Calculated properties

crystal & symmetry & case & experimental value & functional & remark & work function Φ [eV] \\
\hline
Rh₂Cu₃Al₅ & Cm, monoclinic & (010) surface, 8.2 Å thin film & - & r2SCAN & - & 4.65 \\
Co₂GeSi & P2₁, monoclinic & (100) surface, 9.1 Å thin film & - & LDA & - & 4.81 \\
VReSi4 & - & (100) film, about 8 Å thick ({001} on the underlying tetragonal axes) & - & r2SCAN & - & 4.54 \\
beta-FeB & Pnma & (010) surface, 7.4 Å film & FeB (Pnma): work function = 3.6 eV & PBE & - & 4.80 \\
rutile-type iridium oxide & - & (110) surface, 12.6 Å thin film & - & PBE & - & 5.96 \\
TiSnSSe₃ & Pm, monoclinic & 2D form, 1 layer thick & - & PBE+D3(BJ) & - & 5.65 \\
InBi & - & (100) film, about 12 Å thick, with P for the outermost Bi & - & LDA & - & 4.51 \\
FeBC & P6₃mc, hexagonal & (101̄0) surface, 7.1 Å thin film & - & PBEsol & doubtful: the cells may differ in a second way, such as a distortion that only some of them made, so their differences needn't come from the stated change & 4.08 \\
HfTaN₂ & P6̄m2, hexagonal & (112̄0) surface, 9.0 Å thin film & - & PBE & - & 4.05 \\
YNiAl & P6̄2m, hexagonal & (101̄0) surface, 18.1 Å thin film & - & r2SCAN & - & 3.00 \\
bcc indium & - & (111) surface, 5.5 Å thin film & In (I4/mmm): work function = 4.1 eV & PBEsol & - & 4.17 \\
InCu2Sb & P-6m2 & (11-20) surface, 12.6 Å film & - & AM05 & - & 4.23 \\
Mo₂VS₄Se₂ & Cm, monoclinic & 2D form, 1 layer thick & - & PBE+D3(BJ) & doubtful & 5.42 \\
TiVO₄ & I4̄m2, tetragonal & (100) surface, 3.7 Å thin film & - & PBEsol & - & 4.73 \\
FeB-type hafnium monosilicide & - & (100) surface, 13.6 Å thin film & - & LDA & - & 3.07 \\
Pd₇Se₂ & P2₁/c, monoclinic & (010) surface, 5.3 Å thin film & - & LDA & - & 4.98 \\
TaSi₃C₄ & P3m1, trigonal & (112̄0) surface, 4.7 Å thin film & - & PBEsol & - & 4.48 \\
MgPb & Pmma, orthorhombic & (100) surface, 8.0 Å thin film & - & PBEsol & - & 3.78 \\
TiW₅ & Cmmm, orthorhombic & (010) surface, 20.2 Å thin film & - & PBEsol & - & 4.97 \\
YB2 & - & (11-20) film, about 10 Å thick, with Hf for the outermost Y & - & LDA & - & 4.17 \\
Ga₂Al₃Sb₅ & C2, monoclinic & (100) surface, 4.8 Å thin film & - & PBE & doubtful & 4.47 \\
RuCuAl₄ & R3̄m, rhombohedral & (112̄0) surface, 6.1 Å thin film & - & PBEsol & - & 4.41 \\
Mn₂AlSb & - & (100)-oriented film, approximately 10 Å thick, indexed in the ordered unit cell, with Pb on the outermost Sb sites & - & PBE & - & 4.13 \\
TiMoCo & Ima2, orthorhombic & (010) surface, 11.7 Å thin film & - & PBEsol & - & 3.77 \\
TiVGe₄ & F222, orthorhombic & (110) surface, 4.2 Å thin film & - & r2SCAN & - & 4.52 \\
RuB2 & Pmmn & (100) surface, 5.7 Å film & - & LDA & - & 5.44 \\
Nb₂AsP & Pmm2, orthorhombic & (100) surface, 11.8 Å thin film & - & optB88-vdW & - & 4.83 \\
Ca₂P & R3̄m, rhombohedral & (101̄1) surface, 7.1 Å thin film & - & r2SCAN & - & 2.71 \\
W2Mo3 & C2/m & (100) surface, 6.5 Å film & - & LDA & - & 4.44 \\
beta-tin Si & I41/amd & (110) surface, 11.9 Å film & Si (Fd-3m): work function = 4.7 eV (single crystal, (110) face, clean reconstructed surface) & PBE & - & 4.72 \\
VPtSi & F-43m & (110) surface, 6.2 Å film & - & PBE & doubtful & 4.61 \\
GeBi2Te4 & R3m & sheet, 2 layers & - & rVV10 & doubtful & 5.46 \\